Calculated properties

Within PBEsol+D3(BJ), BeCsBrCl$_{2}$ (Cc) (remark: doubtful: it includes the strain energy of another functional's geometry) is found to have an energy relative to the composition-weighted average of CsBeCl$_{3}$ and CsBeBr$_{3}$ in their Cmc21 forms of 3.713 meV/atom.